Within PBE, BaS (space group P63/mmc) (+1.6% uniaxial strain along [1-100]) is found to have a minimum optical phonon frequency ω_min at the Γ point (imaginary modes negative) of 45.07 cm^-1.
ordered Sn0.125Si0.875 (space group Cm) was studied in PET-OMAD-S (machine-learned potential), where its atomic volume equals 21.6 Å^3/atom.